Computed values

r²SCAN predicts that neutral antisite Co on the Ru sublattice (CoRu) in RuCo2Cu in P4/mmm, no. 123 (32-atom cell, from the pure elements) (remark: doubtful: it includes the strain energy of another functional's geometry) has a formation energy E_f of -0.4 eV.
PBEsol gives a neutral Sb vacancy in La4SnSb2 in I-42d (28-atom cell, from the pure elements) a formation energy E_f of 3.7 eV.
PET-OMat-S (machine-learned potential) gives a neutral N vacancy (VN) in GaBNP in Pmc21, no. 26 (32-atom cell, from the pure elements) a formation energy E_f of 2.6 eV.
LDA gives a neutral Zr vacancy (VZr) (17-fold site) in Zr5Si3N in P-31m, no. 162 (54-atom cell, from the pure elements) (remark: doubtful: it includes the strain energy of another functional's geometry) a formation energy E_f of 4.9 eV.